compound, space group, case, functional, remark, result
wurtzite GaN, "P63mc, #186", "Hg_Ga defect, charge +1, spin 1, about Cs symmetry, nucleus: Ga with 4 N at 1.93 to 1.97 Å, 1.97 Å from the atom with the most spin", PBEsol on HSE06 geometries, -, CQ(⁶⁹Ga) 10.3 MHz; net unpaired spin inside the atomic Voronoi polyhedron 0.002 electrons
the reaction MoCl4* → MoCl3* + Cl* on Mo(321) precovered with 10.8 O per nm², -, 1.11 nm² cell, r2SCAN+rVV10//rev-vdW-DF2, "the same calculation in rev-vdW-DF2 missed its lab check on clean surfaces' barriers; the layer rearranges into a higher form than its reference, and a lower one may exist", "Ea,app (from the gas-phase reactant) -3.12 eV; change in transition-state energy from the clean surface, with both energies relative to the gas 3.04 eV"
the aqueous equilibrium [Zr(OH)2(H2O)6]²⁺ + C3H4O4 ⇌ [Zr(C3H3O4)(OH)(H2O)4]²⁺ + 3 H2O, -, "ligand, in any protonation state: malonate", DLPNO-CCSD(T)/CBS//B3LYP-D4 plus ωB97M-V/SMD solvation with no outer waters, "not checked against measurements, and ωB97M-V/SMD's mean absolute error on binding constants is 9.3 log units", base-10 logarithm of the equilibrium constant at 25 °C 6.1
perovskite SrZrO3 with 1 La for Sr and 1 Na for Sr in 8 formula units, -, "lowest arrangement found, stress-free, space group Pm, pseudocubic axes a ≤ b ≤ c", r2SCAN+rVV10, "this method missed its lab check; the cell is polar, so this may be a frozen ferroelectric's response; its force constants are noisier than usual", frequency of the a-polarised soft phonon 219 cm-1; b-axis soft-mode frequency 140 cm-1; frequency of the soft mode polarized along c 210 cm-1; Δε_soft/ε_ion along a 0.30; soft-mode dielectric strength normalised to the sum over all polar phonons (E ∥ b) 0.11; soft-mode share of the c-axis lattice permittivity 0.22
the reaction Ti(CH3)Cp2* → Ti(CH3)(Cp)* + (Cp)* on Si-terminated C49-TiSi2(021) (axes a < c < b), -, -, harmonic transition-state theory on r2SCAN+rVV10//rev-vdW-DF2, the same calculation in rev-vdW-DF2 missed its lab check on barriers; DFT didn't follow the whole path, "log10 of the forward rate coefficient in s⁻¹ at 200 °C -0.2; log10 of the forward rate coefficient in s⁻¹ at 300 °C 1.9; log10 of the forward rate coefficient in s⁻¹ at 400 °C 3.5; log10 kb (s⁻¹ per site, unit coverages) at 300 °C -2.7"
a-InGaZnO (In:Ga:Zn = 2:1:3), -, "Ga atom (bonded to 4 O at 1.82 to 1.89 Å) (the lower in coupling of 2 such), defect-free, melt-quenched sample 3", LAK on r2SCAN geometries, such values missed their lab check; a learned potential made the glass, ⁷¹Ga QCC (C_Q) -22.0 MHz
gas-phase reaction VOCl3 + CH3CH(CH3)OH → VO(CH3CH(CH3)O)Cl2 + HCl, -, -, ωB97M-V//ωB97X-D3(BJ), -, "transmission coefficient κ (Eckart tunneling, highest TS, 100 °C) 1.5; transmission coefficient κ (Eckart tunneling, highest TS, 200 °C) 1.3; transmission coefficient κ (Eckart tunneling, highest TS, 300 °C) 1.2; transmission coefficient κ (Eckart tunneling, highest TS, 400 °C) 1.1"
cubic Ag, "Fm-3m, #225", "free-standing 1.19 nm thick (111) film, 5 atomic layers thick, top surface covered by an ordered hydrogen overlayer at 6.9 atoms nm⁻², T = 300 K, current ∥ [10-1], from atomic-sphere projections", r2SCAN meta-GGA, the adsorbed layer is unstable against desorbing as molecules, "relative contribution of adsorbed hydrogen to the ballistic conductance 1.5 %; G_layer/G_total (ballistic, layer 1 from the top) 17.5 %; G_layer/G_total (ballistic, layer 2 from the top) 19.3 %; G_layer/G_total (ballistic, layer 3 from the top) 20.8 %; G_layer/G_total (ballistic, layer 4 from the top) 20.7 %; G_layer/G_total (ballistic, layer 5 from the top) 20.2 %"
monoclinic Ga1 In1 O4 Zn1, "P2/m, #10", "(Hf_In + F_i) complex, ordered-cation cell, In site, coordination number 6 (O), d_avg = 2.19 Å, M = 1 μB (q = +1), M = 0 μB (q = 0), metastable at q = +1", HISS, this method missed its lab check, (+/0) donor level above the valence band 1.02 eV; (+/0) donor level below the conduction band 3.02 eV
orthorhombic Ni2 Si1, "Pnma, #62", "free-standing 0.37 nm thick (010) film, 2-monolayer film, J ∥ [100], 300 K", r2SCAN meta-GGA, not checked against measurements, ballistic electrical conductance per unit width with a rigid -0.2 eV shift of the Fermi level 6.06 G₀/nm; ballistic electrical conductance per unit width with a rigid -0.1 eV shift of the Fermi level 6.60 G₀/nm; ballistic electrical conductance per unit width with a rigid +0.1 eV shift of the Fermi level 7.13 G₀/nm; ballistic electrical conductance per unit width with a rigid +0.2 eV shift of the Fermi level 5.95 G₀/nm
a-InGaZnO (In:Ga:Zn = 5:1:6), -, "O atom (bonded to 3 In and 1 Zn at 2.00 to 2.21 Å), defect-free, melt-quenched sample 5", r2SCAN with semicore states, such values missed their lab check; a learned potential made the glass, electric quadrupole coupling constant C_Q of the O-17 nucleus -2.51 MHz
Si2N2O, Cmc21, "As migration by the interstitial mechanism, path: the lowest for long-range travel along one line, charge +1", r2SCAN meta-GGA, a change of spin could lower the barrier; a rival form or path lies close; not checked against measurements, "lowest principal component of the activation elastic dipole tensor, transition state minus the orientation average of the ground state (positive if the crystal expands) -4.1 eV; middle principal value of the elastic dipole difference between the transition state and the orientational average of the ground state, positive for expansion 0.2 eV; max. principal value of the migration dipole tensor, transition state minus orientational average of the ground state (> 0 for expansion) 3.8 eV"
gas-phase formation of TaH3(CH3O)2 and SiH3OCH3 from TaH2(CH3O)3 and SiH4 via ligand exchange, -, -, PW6B95-D3(BJ)//ωB97X-D3(BJ), not checked against measurements, enthalpy of reaction at 298 K 63.0 kJ/mol
a-InGaZnO (In:Ga:Zn = 4:1:1), -, "O atom (bonded to 3 In; 2.42 Å from the defect) at an O vacancy (charge 0; the missing O was bonded to 4 In; nearest metals In at 1.8 Å, In at 2.0 Å, In at 2.4 Å, In at 2.7 Å and In at 3.6 Å)", r2SCAN meta-GGA, not checked against measurements; a learned potential made the glass; it may ionize in a larger cell; with the core hole its sign may differ, "initial-state ΔBE(O 1s) vs. the O mean in the defect-free film -0.19 eV; ΔEB(O 1s, initial state) with respect to the same site in the defect-free cell 0.27 eV"
4H-SiC, P63mc, "La on C's site, 4H polytype, hexagonal (h) C site, charge +2, 1 unpaired electron, La relaxed off the site", HSE06 hybrid DFT, "from a small supercell, whose images affect the defect strongly", distance r(La–Si) to the nearest Si (counting atoms neighbouring La or its initial position) 2.58 Å; La–Si stretching force constant for the nearest Si among the neighbors of La and of its initial site 10.2 eV/Å²; d(La–C) for the 2 closest C neighboring La or its starting site 2.64 Å; La–C stretching force constant for the 2 nearest C atoms among the neighbors of La and of its initial site 2.6 eV/Å²; lanthanum–silicon separation (2nd–3rd closest Si atoms neighbouring La or its initial position) 2.66 Å; spring constant for stretching between lanthanum and each of the 2nd through 3rd closest silicon atoms adjacent to it or to its initial position 8.8 eV/Å²
amorphous In-Ga oxide (In:Ga = 1:2), -, "O atom (bonded to 2 In and 2 Ga; 2.58 Å from the defect) at an O vacancy (charge +2; the missing O was bonded to 1 In and 2 Ga; nearest metals Ga at 2.1 Å, Ga at 2.2 Å, In at 2.9 Å, In at 3.3 Å and Ga at 3.4 Å)", r2SCAN meta-GGA, "not checked against measurements; a learned potential made the glass; without the cell's charged background, about 0.2 eV higher per unit of positive charge; with the core hole its sign may differ", "initial-state ΔBE(O 1s) vs. the O mean in the defect-free film 0.41 eV; ΔEB(O 1s, initial state) with respect to the same site in the defect-free cell 0.28 eV"
2H-MoS2 (P63/mmc) doped on the S site to F/(F + S) = 6.25% (2.3×10²¹ cm⁻³), -, "bulk van der Waals crystal, ordered neutral dopants, lattice fixed at undoped-host r2SCAN+rVV10 values, m (Cs) site, without spin-orbit coupling", r2SCAN on r2SCAN+rVV10 geometries, "not checked against measurements; another form is close in energy, and other methods may prefer it", F character of the CBM 1.8 %; CBM spin splitting (minority − majority) -0.017 eV
diamond cubic Si, -, "(Sn_Si + C_i) complex, charge -1, Cs symmetry, local vibrational mode: the 3rd highest of 4 found about its light atoms, mostly of atoms other than the defect's C", r2SCAN meta-GGA, "the defect has a further local mode, which wasn't calculated; less sure, as it changed much in a smaller cell", ω_harm 530 cm-1
zinc-blende ZnS, F-43m, "vacancy of Zn next to a vacancy of Zn, charge -2", r2SCAN meta-GGA, "such values missed their lab check, which had only other elements", "initial-state ΔBE(S 2p) vs. defect-free crystal (single atom at r = 1.7 Å from defect center) -0.02 eV; mean initial-state S 2p binding energy shift of 2 atoms at 2.9 Å from the defect centre, relative to the pristine crystal -1.72 eV; mean initial-state S 2p binding energy shift of 2 atoms at 3.0 Å from the defect centre, relative to the pristine crystal -1.69 eV; mean initial-state Zn 2p binding energy shift of 2 atoms at 3.2 Å from the defect centre, relative to the pristine crystal -1.25 eV; mean initial-state Zn 2p binding energy shift of 2 atoms at 3.3 Å from the defect centre, relative to the pristine crystal -0.61 eV; initial-state ΔBE(S 2p) vs. defect-free crystal (single atom at r = 3.4 Å from defect center) 0.11 eV"
gas-phase dissociative ionization e⁻ + MgCp(NEt2) → MgCp⁺ + NEt2 + 2 e⁻, -, -, r2SCAN-D4//ωB97X-D3(BJ), not checked against measurements, "Eth (thermochemical, 0 K) 9.39 eV"
corundum (Al2O3), -, "Tc_Al defect, charge 0, spin 1, about C1 symmetry, nucleus: Al with 6 O at 1.83 to 1.98 Å, 3.27 Å from the atom with the most spin", HSE06 hybrid DFT, the isotropic part lacks core polarization, smallest-magnitude principal value of the ²⁷Al hyperfine tensor 6.34 MHz; ²⁷Al principal hyperfine constant Aii (middle in magnitude) 6.56 MHz; principal ²⁷Al hyperfine coupling of largest magnitude 9.01 MHz
the reaction Hf(CpH)(NH2)Cl* → Hf(CpH)Cl* + NH2* on Hf/N-terminated HfN(100), -, -, rev-vdW-DF2, this method missed its lab check, activation barrier relative to the adsorbed reactant 1.17 eV
tetragonal PbTiO3, -, Pd_Ti defect, DD-RSH-CAM, less sure for a partly filled d or f shell, (0/−) acceptor level above the valence band 0.89 eV; (0/−) acceptor level below the conduction band 2.97 eV; (−/2−) double acceptor level above the valence band 1.23 eV; (−/2−) double acceptor level below the conduction band 2.63 eV; (2−/3−) triple acceptor level above the valence band 2.12 eV; (2−/3−) triple acceptor level below the conduction band 1.74 eV
a-Ga-Zn-O (cation ratio Ga:Zn = 5:1), -, "O atom (bonded to 3 Ga; 3.52 Å from the defect) at interstitial H (charge -1; as a hydroxyl; nearest metals Ga at 2.5 Å, Zn at 2.6 Å, Ga at 2.7 Å, Zn at 2.8 Å and Ga at 3.0 Å)", r2SCAN meta-GGA, "not checked against measurements; a learned potential made the glass; metals trap two of the electrons; without the cell's charged background, about 0.2 eV higher per unit of positive charge; with the core hole its sign may differ", "initial-state ΔBE(O 1s) vs. the O mean in the defect-free film -0.56 eV; ΔEB(O 1s, initial state) with respect to the same site in the defect-free cell 0.02 eV"